DFT results

[r2SCAN meta-GGA] amorphous gallium-zinc oxide (2:1 Ga:Zn), O atom (bonded to 2 Ga and 1 Zn; 3.35 Å from the defect) at an O vacancy (charge +2; the missing O was bonded to 2 Ga and 1 Zn; nearest metals Zn at 1.9 Å, Ga at 2.5 Å, Ga at 2.8 Å, Ga at 2.8 Å and Ga at 3.2 Å) (remark: not checked against measurements; a learned potential made the glass; without the cell's charged background, about 0.2 eV higher per unit of positive charge; with the core hole its sign may differ): initial-state O 1s binding-energy shift (relative to its element's mean in the defect-free film) = 0.30 eV, initial-state O 1s binding-energy shift (relative to the same atom without the defect) = 0.04 eV
[r2SCAN meta-GGA] O_i point defect near the interface of a-Al2O3 on a-In3GaZn2O8, d = 5.0 Å from interface 2 into a-Al2O3, first shell: 2 Al / 1 O (charge 0), 3 Al (charge -2) (remark: one site in one model; its depth differs with its charge; the same calculation in HSE06 missed its lab check): effective correlation energy U (charge -1) = -0.43 eV